TM predicts that BaAu2GaGe [P4/nmm] (remark: doubtful: it includes the strain energy of another functional's geometry) has a formation energy of -0.51 eV atom⁻¹.

HSE06@PBE predicts that the (001) surface of MgHf2O5 [Cmcm] (5.2 Å film) has a calculated direct band gap of 5.229 eV.

MS-B86bl predicts that a molybdenum atom occupying a titanium lattice site (next to 3 Ni and 11 Ti) in Ti13Ni2 [P-1] (Mo doping level: 3.85%) has a near-Fermi-level density of states (DOS, window half-width ≈ 0.4 eV) of 1.209 states/eV per atom.

LDA gives AlB7P6As2 [P3m1] a near-Fermi-level density of states (DOS, window half-width ≈ 0.4 eV) of 0.150 states/eV per atom.

HSE06 gives a bromine atom occupying a tellurium lattice site in Ag2HgGeS2Te2 [Fmm2] (1 of 8 replaced) a substitution energy E_sub of 0.16 eV.

r²SCAN predicts that Ni3Pd3AgBi [Amm2] has a near-Fermi-level density of states (DOS, window half-width ≈ 0.4 eV) of 0.827 states/eV per atom, a degree of spin polarisation around E_F of -51.26 %, a Hill shear modulus of 43.50 GPa, an isotropic Young's modulus in the Voigt–Reuss–Hill (VRH) scheme of 119.1 GPa, a maximum local spin moment of 0.526 μ_B and an alloy formation enthalpy from the P4/mmm parent compounds Pd6AgBi and Ni6AgBi of 40.58 meV per atom.

HSE03 gives Be2Ru(10-10) surface [P63/mmc] (3.7 Å thin film) a near-Fermi-level density of states (DOS, window half-width ≈ 0.2 eV) of 0.442 states/eV per atom.

WC predicts that Rh2Pt [I4/mmm] (remark: doubtful: it includes the strain energy of another functional's geometry) has a formation energy of -0.02 eV atom⁻¹.